First-principles data

With PBEsol ΔSCF on r2SCAN+rVV10 geometries, we obtain for an I atom (in H2ISi; bonded to Si) of reacted SiH2I2 (split into H2ISi (on As) and I (on Ga)) on bare GaAs(110) (coverage 0.74 per nm²) (remark: its lab check passed, but had no case like this; other products may be lower) an I 3d5/2 BE (vs. E_vac of the adsorbate-free surface, one-point calibration to experiment) of 625.41 eV.
Calculations on an I atom (bonded to Si) of intact adsorbed SiI4 on Ru(0001), with a quarter layer of O in hcp hollows (2×2) (coverage 0.99 per nm²) with PBEsol ΔSCF on r2SCAN+rVV10 geometries (remark: its lab check passed, but had no case like this; at best metastable, as a reacted form is lower; a charge-transfer final state, so the main line may lie higher) yield an I 3d5/2 BE (vs. EF, one-point calibration to experiment) of 619.27 eV.